Computed values

Q: What does r2SCAN give for a nearest-neighbor Al_Si–B_Si pair in 4H-SiC (4H polytype, charge state -1, point group Cs)?
A: The interatomic distance d_B–C from the defect B, averaged over 3 adjacent C atoms is 1.644 Å and the total spin magnetic moment is 1 μB.

Q: What does r2SCAN give for a nearest-neighbor B_C–Be_C pair in C in Fd-3m (net charge 0, approximate point group C3v)?
A: The interatomic distance d_B–C from the defect B, averaged over 3 adjacent C atoms is 1.528 Å, the interatomic distance d_Be–C from the defect Be, averaged over 2 adjacent C atoms is 1.594 Å and the total spin magnetic moment is 1 μB.